Computed values

quartz (SiO$_{2}$) (P3$_{2}$21), F–Hf complex (F$_{O}$–Hf$_{Si}$), charge 0, spin 1/2, about C1 symmetry, nucleus: Si with 3 O at 1.61 to 1.62 Å, with the most spin; HSE (remark: this charge is never the stable one); integrated spin magnetization in the atom's Voronoi volume 0.473 electrons; s-orbital spin population in the atom's PAW sphere 0.080 electrons; spin-up minus spin-down p occupation in the atom's PAW sphere 0.115 electrons; N$_{d}$↑ − N$_{d}$↓ in the atom's PAW sphere 0.027 electrons